{"formula": "Mn6BSi2", "sg": "#189", "case": "ferromagnetic", "xc": "PBEsol", "remark": "doubtful: two programs disagree under PBEsol", "spectral reflectance at 589 nm [%]": 62.03, "k at 589 nm": 3.931}
{"formula": "Cu5S4Te", "sg": "I-4", "xc": "r2SCAN", "spectral reflectance at 589 nm [%]": 80.01, "refractive index at 589 nm": 0.310, "k at 589 nm": 2.120, "refractive index at 193 nm": 2.008, "k at 193 nm": 1.820}
{"formula": "V4AlGa", "sg": "#65", "xc": "OFR2", "spectral reflectance at 589 nm [%]": 52.49, "refractive index at 589 nm": 4.016, "k at 589 nm": 2.942, "refractive index at 193 nm": 1.702, "k at 193 nm": 2.225}
{"formula": "B2 TiIr", "case": "pressurized to 8 GPa", "xc": "v2-sregTM", "spectral reflectance at 589 nm [%]": 43.75, "refractive index at 589 nm": 3.711, "k at 589 nm": 2.048, "refractive index at 193 nm": 1.132, "k at 193 nm": 2.607}
{"formula": "α-Ta2C", "sg": "P-3m1", "case": "+3.38% shear strain between [1-100] and [0001]", "xc": "TASK", "spectral reflectance at 589 nm [%]": 50.49, "refractive index at 589 nm": 3.486, "k at 589 nm": 2.835, "refractive index at 193 nm": 2.206, "k at 193 nm": 2.133}
{"formula": "Ti4N3", "sg": "#139", "case": "pressurized to 7.5 GPa", "xc": "PBEsol", "spectral reflectance at 589 nm [%]": 55.89, "refractive index at 589 nm": 2.667, "k at 589 nm": 3.277, "refractive index at 193 nm": 2.021, "k at 193 nm": 1.802}
{"formula": "SnSi6C3Ge4", "sg": "Cm", "xc": "MS-B86bl", "spectral reflectance at 589 nm [%]": 51.74, "refractive index at 589 nm": 4.360, "k at 589 nm": 2.722, "refractive index at 193 nm": 1.395, "k at 193 nm": 2.294}
{"formula": "In5GaAs3Sb3", "sg": "#25", "case": "biaxially strained by +0.75% in the (100) plane", "xc": "mBEEF", "spectral reflectance at 589 nm [%]": 39.72, "refractive index at 589 nm": 3.888, "refractive index at 193 nm": 0.919, "k at 193 nm": 2.171}